Calculated properties

According to r²SCAN+rVV10, TiNb2C(110) (Cmmm) has a surface energy of 2.76 J/m2.
At the r²SCAN+U level, Gd2Ni2O5(102) (P4/mmm) (alt. termination) (remark: perhaps lowered by a distortion) shows a surface energy of 0.74 J/m2.
According to G0W0 from r²SCAN, pyrochlore dysprosium stannate (remark: 4f levels left out) has a computed band gap by G0W0 of 5.15 eV.
According to RPA, on RPBE's structures, the (20-1) surface of MoRu2 (C2/m) has an adsorption energy of CO in the RPA of -1.50 eV.